* wurtzite InN (space group P63mc), Y on In's site, neutral, averaged over directions: PBEsol (partly with r2SCAN force constants) + T-matrix and Boltzmann transport (remark: the same calculation in r2SCAN missed its lab check; the host's gap nearly or wholly closes in this functional) threshold defect concentration (lowering the lattice thermal conductivity at 300 K by 10%) 2.7e+19 cm⁻³, threshold defect concentration (lowering the lattice thermal conductivity at 300 K by 50%) 4e+20 cm⁻³
* hexagonal GaN, zinc interstitial, defect charge q = 0, orientation-averaged: HSE06 (partly with r2SCAN force constants) + T-matrix and Boltzmann transport (remark: the same calculation in r2SCAN missed its lab check) threshold defect concentration (lowering the lattice thermal conductivity at 300 K by 10%) 4.5e+18 cm⁻³, threshold defect concentration (lowering the lattice thermal conductivity at 300 K by 50%) 6.6e+19 cm⁻³
* 3C-SiC (space group F-43m), erbium substituting for silicon, neutral charge state with 1 unpaired electron: r2SCAN + T-matrix and Boltzmann transport (remark: this method missed its lab check; leaves out scattering by the defect's spin or reorientation; may not be converged in the phonon mesh) threshold defect concentration (lowering the lattice thermal conductivity at 300 K by 10%) 1.8e+18 cm⁻³, threshold defect concentration (lowering the lattice thermal conductivity at 300 K by 50%) 3.4e+19 cm⁻³
* corundum-type Ga2O3, zinc interstitial, +2 charge state, excluding phonon scattering by free carriers, isotropic average: PBEsol (partly with r2SCAN force constants) + T-matrix and Boltzmann transport (remark: the same calculation in r2SCAN missed its lab check on dopants that give free carriers; the defect's scattering is probably a little low) threshold defect concentration (lowering the lattice thermal conductivity at 300 K by 10%) 3.8e+19 cm⁻³, threshold defect concentration (lowering the lattice thermal conductivity at 300 K by 50%) 6.8e+20 cm⁻³